DFT results

Crystal  Symmetry  Case  observed  Method  Remark  Result
wurtzite MnSe  -  -  MnSe (α, Fm-3m): formation enthalpy -174.2 kJ/mol (298.15 K, weighted average of high-temperature measurements, vapour pressure and emf)  r2SCAN  not the ground state; doubtful: two programs disagree under PBEsol  heat of formation -0.9 eV atom⁻¹
tetragonal AlAs  P42/mnm, no. 136  -  -  r2SCAN  -  cell length a 6.893 Å; lattice constant c 4.032 Å
HfTiNbSn  -  film with its surfaces parallel to the (110) planes, thickness ~12 Å, Al replacing the outermost Sn atoms  -  PBEsol  -  electron work function 4.4 eV
monoclinic Mo3VS4Te4  Pm, no. 6  chlorine-for-tellurium substitution (site 3 of 4), 1 out of 8  -  rVV10  -  substitutional energy -0.6 eV